DFT results

1. free-standing (-111) slab of monoclinic (P21/c) Hf0.5Zr0.5O2 with 6 cation layers, Hf and Zr in alternate planes, with 2 H2O taken up on each face, doped with 1 Ge for Hf per 44 Å² cell, dopants in the second cation layer at the face with the higher vacuum level before doping: r2SCAN+rVV10 (remark: this method missed its lab check) Ge segregation energy relative to the film center, negative when favorable -0.138 eV per Ge